DFT results

Calculations on MnSe [R3̄m, no. 166] (under biaxial strain of -2% in the (0001) plane) with WC (remark: doubtful: it includes the strain energy of another functional's geometry) yield a strain-induced change in total energy of -3.558 meV atom⁻¹.
Calculations on FePd₂Pt [Pmmm, no. 47] (uniaxially strained by +0.8% along [010]) with SevenNet-l3i5 (machine-learned potential) yield a strain-induced change in total energy of 0.484 meV atom⁻¹ and a uniaxial stress (tension positive) of 1.332 GPa.
With GFN1-xTB (tight binding), we obtain for SiC [P3m1, no. 156] (under biaxial strain of -2.4% in the (101̄0) plane) a strain-induced change in total energy of 19.08 meV atom⁻¹ and an average in-plane stress (σxx + σyy)/2 (tensile > 0) of -11.59 GPa.
With PET-OMAD-S (machine-learned potential), we obtain for SiP₂O₇ [P6₃/m, no. 176] (ε_biax = +2% in the (0001) plane, all other strains zero) a strain-induced change in total energy of 4.520 meV atom⁻¹ and an average in-plane stress (σxx + σyy)/2 (tensile > 0) of 2.983 GPa.
Calculations on C54-TiSi₂ (ε_biax = -2.4% in the (010) plane, all other strains zero) with PET-MAD-S 1.6 (machine-learned potential) yield a strain-induced change in total energy of 22.59 meV atom⁻¹ and an average in-plane stress (σxx + σyy)/2 (tensile > 0) of -11.76 GPa.
Calculations on Ta₂W₃N₅ [Cm, no. 8] (under biaxial strain of +1.5% in the (010) plane) with MACE-MPA-0 (machine-learned potential) yield a strain-induced change in total energy of 8.664 meV atom⁻¹ and an average in-plane stress (σxx + σyy)/2 (tensile > 0) of 8.738 GPa.
Calculations on CdZn4S4Se [R3m] (-3.6% uniaxial strain along [11-20], other dimensions held) with PBEsol yield a strain-induced change in total energy of 10.34 meV atom⁻¹ and a uniaxial stress (tension positive) of -4.218 GPa.
With PBEsol, we obtain for tetragonal PbTiO₃ [P4mm, no. 99] (under biaxial strain of +2% in the (110) plane) a strain-induced change in total energy of 5.355 meV atom⁻¹ and an average in-plane stress (σxx + σyy)/2 (tensile > 0) of 3.624 GPa.
Calculations on Cd₂ZnTe₃ [P3m1, no. 156] (ε_biax = -3.6% in the (0001) plane, all other strains zero) with PBEsol yield a strain-induced change in total energy of 29.04 meV atom⁻¹ and an average in-plane stress (σxx + σyy)/2 (tensile > 0) of -4.182 GPa.
With revTPSS, we obtain for zinc-blende InSb (under biaxial strain of +1.5% in the (001) plane) a strain-induced change in total energy of 2.008 meV atom⁻¹ and an average in-plane stress (σxx + σyy)/2 (tensile > 0) of 0.780 GPa.
Calculations on GaAlNAs [P3m1] (+1.5% uniaxial strain along [0001], other dimensions held) with PET-OMat-S (machine-learned potential) yield a strain-induced change in total energy of 1.997 meV atom⁻¹ and a uniaxial stress (tension positive) of 2.565 GPa.
With Stillinger-Weber (force field), we obtain for ordered Hg₀.₅Zn₀.₅S₀.₅Se₀.₅ [R3m, no. 160] (under biaxial strain of +1.5% in the (0001) plane) a strain-induced change in total energy of 4.127 meV atom⁻¹ and an average in-plane stress (σxx + σyy)/2 (tensile > 0) of 1.829 GPa.
Calculations on Sr2NCl [R-3m] (-4.5% biaxial strain in the (0001) plane) with PBE yield a strain-induced change in total energy of 35.78 meV atom⁻¹ and an average in-plane stress (σxx + σyy)/2 (tensile > 0) of -5.597 GPa.
Calculations on B2 NiAl [Pm3̄m, no. 221] (under biaxial strain of +1.6% in the (111) plane) with PET-OMat-S (machine-learned potential) yield a strain-induced change in total energy of 6.561 meV atom⁻¹ and an average in-plane stress (σxx + σyy)/2 (tensile > 0) of 5.331 GPa.
Calculations on Ag₂SiTeO₆ [R3, no. 146] (ε_biax = +3.6% in the (0001) plane, all other strains zero) with MACE-MPA-0 (machine-learned potential) yield a strain-induced change in total energy of 30.18 meV atom⁻¹ and an average in-plane stress (σxx + σyy)/2 (tensile > 0) of 9.773 GPa.
Calculations on Sc₆InN₇ [R3̄m, no. 166] (under biaxial strain of +4.5% in the (0001) plane) with PET-MAD-S 1.6 (machine-learned potential) yield a strain-induced change in total energy of 60.96 meV atom⁻¹ and an average in-plane stress (σxx + σyy)/2 (tensile > 0) of 17.49 GPa.
With SevenNet-0 (machine-learned potential), we obtain for In₄YSc₃N₈ [P3m1, no. 156] (ε_biax = -3% in the (112̄0) plane, all other strains zero) a strain-induced change in total energy of 24.70 meV atom⁻¹ and an average in-plane stress (σxx + σyy)/2 (tensile > 0) of -8.874 GPa.
Calculations on WGeSiO₆ [P2, no. 3] (ε_biax = +2% in the (001) plane, all other strains zero) with PET-MAD-S 1.6 (machine-learned potential) yield a strain-induced change in total energy of 7.905 meV atom⁻¹ and an average in-plane stress (σxx + σyy)/2 (tensile > 0) of 3.899 GPa.
With CHGNet 0.3.0 (machine-learned potential), we obtain for ZrTaNbN₃ [C2/c, no. 15] (uniaxially strained by -0.5% along [001]) a strain-induced change in total energy of 0.079 meV atom⁻¹ and a uniaxial stress (tension positive) of -0.424 GPa.
With SevenNet-l3i5 (machine-learned potential), we obtain for Cu₄BiAs₃S₄ [Pm, no. 6] (under biaxial strain of -1.6% in the (001) plane) a strain-induced change in total energy of 2.674 meV atom⁻¹ and an average in-plane stress (σxx + σyy)/2 (tensile > 0) of -1.279 GPa.
With PBE+D3, we obtain for ordered SnS₀.₂₅Se₁.₂₅Te₀.₅ [P3m1, no. 156] (under biaxial strain of +2% in the (0001) plane) (remark: doubtful) a strain-induced change in total energy of 5.480 meV atom⁻¹.
With PET-OMAD-S (machine-learned potential), we obtain for ordered Mg₀.₅Zn₀.₅O [P3m1, no. 156] (uniaxially strained by -2.4% along [112̄0]) a strain-induced change in total energy of 2.630 meV atom⁻¹ and a uniaxial stress (tension positive) of -2.997 GPa.
With PBE, we obtain for alpha-CsCl [Pm3̄m, no. 221] (under biaxial strain of +1.5% in the (001) plane) a strain-induced change in total energy of 1.801 meV atom⁻¹ and an average in-plane stress (σxx + σyy)/2 (tensile > 0) of 0.514 GPa.
With r2SCAN, we obtain for ordered Ge₀.₆Si₀.₄ [R3̄m, no. 166] (under biaxial strain of +2.4% in the (0001) plane) a strain-induced change in total energy of 15.16 meV atom⁻¹ and an average in-plane stress (σxx + σyy)/2 (tensile > 0) of 4.466 GPa.